Computed values

Within r2SCAN+SOC, Ba2La4O7S in R3m is found to have a calculated lowest direct bandgap of 3.869 eV.
ordered GaP0.8Sb0.2 in I-4 (cell parameters taken from In5P4Sb) was studied in r2SCAN (remark: doubtful: the gap is so narrow that the bands may be crossed or inverted), where its calculated lowest direct bandgap equals 0.018 eV.
ordered Y2S2.5Te0.5 in C2/m (cell parameters taken from Bi4S5Te) was studied in HSE06, where its calculated lowest direct bandgap equals 1.321 eV.
In2N4ScY in R-3m was studied in GW (G0W0 from r2SCAN), where its calculated lowest direct bandgap equals 2.878 eV.